Task: estimate the DFT-PBEsol result for rhombohedral NiLaO₃ (remark: the magnetic order is undecided).
Answer: net magnetic moment μ 0.03 μB/atom